{"formula": "Ac1 Te6 Th1", "sg": "Amm2, #38", "xc": "r2SCAN+rVV10", "nearest neighbours (Te–Te) [Å]": 3.17, "nearest neighbours (Th–Te) [Å]": 3.26, "nearest neighbours (Ac–Te) [Å]": 3.37}
{"formula": "KCuCm2Se4", "sg": "Cmcm, #63", "xc": "r2SCAN+rVV10", "nearest neighbours (Cu–Se) [Å]": 2.45, "nearest neighbours (Cm–Se) [Å]": 2.85, "nearest neighbours (K–Se) [Å]": 3.22}
{"formula": "Mn1 Ti5", "sg": "P4/mmm, #123", "xc": "r2SCAN", "nearest neighbours (Ti–Mn) [Å]": 2.55, "nearest neighbours (Ti–Ti) [Å]": 2.83}
{"formula": "LiLa4AlO8", "sg": "Cmmm", "xc": "r2SCAN", "nearest neighbours (Al–O) [Å]": 1.82, "nearest neighbours (Li–O) [Å]": 1.96, "nearest neighbours (La–O) [Å]": 2.33}
{"formula": "HfPd5Pt6", "sg": "P2/m", "xc": "r2SCAN", "nearest neighbours (Hf–Pd) [Å]": 2.76, "nearest neighbours (Pd–Pd) [Å]": 2.76, "nearest neighbours (Pt–Pt) [Å]": 2.77}
{"formula": "Ca2 Fe1 O4", "sg": "I4/mmm, #139", "xc": "r2SCAN+U", "nearest neighbours (Fe–O) [Å]": 1.88, "nearest neighbours (Ca–O) [Å]": 2.26}
{"formula": "V2MnCo9", "sg": "P4/mmm", "xc": "r2SCAN", "nearest neighbours (V–Co) [Å]": 2.48, "nearest neighbours (Co–Co) [Å]": 2.49, "nearest neighbours (Mn–Co) [Å]": 2.50}
{"formula": "Ba8 Ca1 Mg2", "sg": "Immm, #71", "xc": "r2SCAN", "nearest neighbours (Ba–Ba) [Å]": 3.84, "nearest neighbours (Ba–Mg) [Å]": 3.89, "nearest neighbours (Ba–Ca) [Å]": 3.91}
{"formula": "Ag2ZnSn", "sg": "P4/mmm", "xc": "r2SCAN", "nearest neighbours (Ag–Ag) [Å]": 2.94, "nearest neighbours (Zn–Sn) [Å]": 2.94}
{"formula": "Cu2 La3 Pt4", "sg": "C2/m, #12", "xc": "r2SCAN", "nearest neighbours (Pt–Cu) [Å]": 2.48, "nearest neighbours (La–Pt) [Å]": 3.12}
{"formula": "Ba1 O6 Se2 Tl2", "sg": "R-3m, #166", "xc": "r2SCAN+rVV10", "nearest neighbours (Se–O) [Å]": 1.70, "nearest neighbours (Ba–O) [Å]": 2.59, "nearest neighbours (Tl–O) [Å]": 2.87}
{"formula": "Fr5 Se5 U1", "sg": "C2/m, #12", "xc": "r2SCAN+rVV10", "nearest neighbours (U–Se) [Å]": 2.73, "nearest neighbours (Fr–Se) [Å]": 3.39}